DFT results

crystal & case & theory & remark & result \\
\hline
amorphous SiO₂ film surface with an areal OH density of 4.1/nm² & reaction O-H* + Ru(tmm)(CO)3 → O-Ru(CO)3(tmm·H)* (Ru(tmm)(CO)3 = tricarbonyl(trimethylenemethane)ruthenium) at a full inhibitor layer of pivalic acid (bound by tBuCOOH + OH* → C5H9O2* + H2O; 2.8 per nm²), 1.45 nm² cell, gas at 10 Pa & transition-state theory on HSE06-D3(BJ)//r2SCAN+rVV10 & not checked against measurements; one patch of a glass that a learned potential made; the product can fall back, so it assumes a further step that takes 1 s; the slab has a lower form; with estimated vibrations & log10 of the site-normalised net rate (s⁻¹) at 150 °C, parallel reactions not considered -23.6; log10 of the site-normalised net rate (s⁻¹) at 250 °C, parallel reactions not considered -21.1; log10 of the site-normalised net rate (s⁻¹) at 350 °C, parallel reactions not considered -20.0 \\
NH₂/NH-terminated amorphous Si₃N₄ (4.3 NH₂/nm², 4.3 NH/nm²) & reaction [C5H7O2]* + HfCp2Me2 → Me* + [C5H7O2]Hf(C5H5)2Me (HfCp2Me2 = bis(cyclopentadienyl)dimethylhafnium) at a full inhibitor layer of acetylacetone (enol) (bound by Hacac + NH2* → C5H7O2* + NH3; 3.4 per nm²), less one molecule per cell,, 1.16 nm² cell, gas at 10 Pa & transition-state theory on r2SCAN+rVV10 & not checked against measurements; from a constrained structure, not a true saddle; its edge-sharing tetrahedra may be unusually reactive; one patch of a glass that a learned potential made; the final products' energy is unknown; the slab has a lower form; with estimated vibrations & log10 of the site-normalised net rate (s⁻¹) at 150 °C, parallel reactions not considered -47.3; log10 of the site-normalised net rate (s⁻¹) at 250 °C, parallel reactions not considered -38.9; log10 of the site-normalised net rate (s⁻¹) at 350 °C, parallel reactions not considered -33.1 \\
bare W(110) surface & reaction [C3H8N]* + Hf(NMe2)4 → NMe2* + [C3H8N]Hf(NMe2)3* (Hf(NMe2)4 = tetrakis(dimethylamido)hafnium) at a full inhibitor layer of trimethylamine (bound by NMe3 → C3H8N* + ½ H2; 3.4 per nm²), less one molecule per cell,, 1.48 nm² cell, gas at 10 Pa & transition-state theory on optB88-vdW//r2SCAN+rVV10 & not checked against measurements; an unconfirmed saddle; the product can fall back, so it assumes a further step that takes 1 s; with estimated vibrations & log10 of the site-normalised net rate (s⁻¹) at 150 °C, parallel reactions not considered -17.6; log10 of the site-normalised net rate (s⁻¹) at 250 °C, parallel reactions not considered -18.0; log10 of the site-normalised net rate (s⁻¹) at 350 °C, parallel reactions not considered -18.3 \\
amorphous HfO₂ film surface with an areal OH density of 6.7/nm² & reaction O-[C4H12NSi]* + HfCp(NMe2)3 → O-Hf(C5H5)(NMe2)2* + [C4H12NSi]NMe2 (HfCp(NMe2)3 = (cyclopentadienyl)tris(dimethylamido)hafnium) at a full inhibitor layer of bis(dimethylamino)dimethylsilane (bound by SiMe2(NMe2)2 + H* → SiC4H12N* + C2H7N; 1.7 per nm²), less one molecule per cell,, 1.19 nm² cell, gas at 10 Pa & transition-state theory on r2SCAN+rVV10 & not checked against measurements; from a constrained structure, not a true saddle; one patch of a glass that a learned potential made; with estimated vibrations & log10 of the site-normalised net rate (s⁻¹) at 150 °C, parallel reactions not considered -15.2; log10 of the site-normalised net rate (s⁻¹) at 250 °C, parallel reactions not considered -13.0; log10 of the site-normalised net rate (s⁻¹) at 350 °C, parallel reactions not considered -12.1 \\
bare Ru(0001) surface & reaction HfCl4 → HfCl3* + Cl* at a full inhibitor layer of bis(dimethylamino)dimethylsilane (bound by SiMe2(NMe2)2 → SiC6H17N2* + ½ H2; 1.9 per nm²), less one molecule per cell,, 1.57 nm² cell, gas at 10 Pa & transition-state theory on r2SCAN+rVV10 & not checked against measurements; the product can fall back, so it assumes a further step that takes 1 s; with estimated vibrations & log10 of the site-normalised net rate (s⁻¹) at 150 °C, parallel reactions not considered -2.9; log10 of the site-normalised net rate (s⁻¹) at 250 °C, parallel reactions not considered -2.2; log10 of the site-normalised net rate (s⁻¹) at 350 °C, parallel reactions not considered -1.8 \\
amorphous Al2O3 with 7.2 OH per nm², carrying the product of MoCl5 → MoCl4* + Cl* (with one of the surface's O pulled off it and onto the Mo in the product's settled form, so that the unit has no bond to the surface) & reaction MoOCl4* + H2 → MoHOCl3* + HCl, 1.11 nm² cell, gas at 10 Pa & transition-state theory on rev-vdW-DF2//r2SCAN+rVV10 & not checked against measurements; one patch of a glass that a learned potential made; the precursor's own reaction is doubtful; the slab has a lower form & log10 of the site-normalised net rate (s⁻¹) at 150 °C, parallel reactions not considered -10.0; log10 of the site-normalised net rate (s⁻¹) at 250 °C, parallel reactions not considered -7.2; log10 of the site-normalised net rate (s⁻¹) at 350 °C, parallel reactions not considered -5.5; log10 of the site-normalised net rate (s⁻¹) at 450 °C, parallel reactions not considered -4.3 \\
clean (100) surface of TiN & reaction [CH3O]* + Ru(EtCp)2 → EtCp* + [CH3O]Ru(EtCp) (Ru(EtCp)2 = bis(ethylcyclopentadienyl)ruthenium) at a full inhibitor layer of trimethoxy(propyl)silane (bound by Si(nPr)(OMe)3 → SiC5H13O2* + CH3O*; 1.7 per nm²), less one molecule per cell,, 1.78 nm² cell, gas at 10 Pa & transition-state theory on optB88-vdW//r2SCAN+rVV10 & not checked against measurements; an unconfirmed saddle; its electronic state is in doubt; with estimated vibrations & log10 of the site-normalised net rate (s⁻¹) at 150 °C, parallel reactions not considered -22.7; log10 of the site-normalised net rate (s⁻¹) at 250 °C, parallel reactions not considered -17.8; log10 of the site-normalised net rate (s⁻¹) at 350 °C, parallel reactions not considered -14.5 \\